Computed values

amorphous Nb0.7Hf0.3O2.35 on 4H-SiC by dielectric-dependent PBE0 (remark: a learned potential made the glass) -> calculated insulator band gap 5.541 eV
R32 Ni3Se2(01-12) on F-43m InP(110) by r2SCAN+rVV10 (remark: this method failed a lab check: work of separation) -> W_sep 1.23 J m⁻²
In0.1875Al0.1875Ga0.625Sb/GaSb on GaSb(001) by HSE06+SOC -> Ec(second layer) - Ec(first layer) -0.102 eV, Ev(first layer) - Ev(second layer) -0.015 eV, calculated bandgap of the first layer 0.706 eV, calculated bandgap of the second layer 0.589 eV
Sn(100) on Ni2Si(101) (Co2Si structure) by r2SCAN+rVV10 -> W_sep 2.04 J m⁻², interfacial work of adhesion (bounded above by 2γ of the metal) 1.19 J m⁻², Young contact angle θY 0 degrees, equilibrium interfacial distance d0 1.93 angstrom
cubic BaNbO3 (100)/hexagonal Re (10-10) interface by r2SCAN+rVV10 -> W_sep 3.27 J m⁻², closest atomic contact across the interface 2.14 angstrom, work function difference (film minus the substrate) -2.46 eV
BaHfxSn1−xO3 (x = 0.75)–PbSnO3 heterointerface on PbSnO3(001) by a dielectric-dependent hybrid+SOC -> Ev(first layer) - Ev(second layer) -0.918 eV, calculated bandgap of the first layer 6.297 eV, calculated bandgap of the second layer 3.003 eV
orthorhombic PtSi (100)/orthorhombic Al4CO4 (010) interface by r2SCAN+rVV10 -> closest atomic contact across the interface 1.83 angstrom, dipole potential step across the interface 0.25 eV
TaGe2 on SiGe(110) by r²SCAN -> interface energy 1.09 J m⁻²
Mo (111) contact to 1L-BiOCl by r2SCAN+rVV10 (remark: the sheet didn't stay whole) -> energy per unit area to separate the interface into unrelaxed slabs 0.803 J m⁻², monolayer–substrate separation 2.333 angstrom, contact work function 4.078 eV, shift of the vacuum level caused by the 2D overlayer 0.018 eV
BAs (110)–Mo interface by r²SCAN -> interface energy 1.84 J m⁻²
I-42m Cu2ZnGeS4(001) on Pmc21 InGaN2(010) [wurtzite (10-10)] by r2SCAN+rVV10 with HSE06 band edges -> Ev(film) - Ev(substrate) 0.46 eV, Ec(film) - Ec(substrate) 0.53 eV
rhombohedral PdCoO2 (0001) on monoclinic Cu2GeS3 (010) by r2SCAN+rVV10 with HSE06 band edges (remark: this method failed a lab check: a barrier's change between two metals on one substrate) -> Ec − EF at the interface 0.42 eV, EF − Ev at the interface 0.81 eV